Simulation summary

C4H3Cl2NS in P2_1/c, at 6 GPa | TASK | hole mass (harmonic mean over directions): 1.647 m_e
Al2GaHf3Ir2Pd in Amm2 | PET-MAD-S 1.6 (machine-learned potential) | bulk modulus: 166 GPa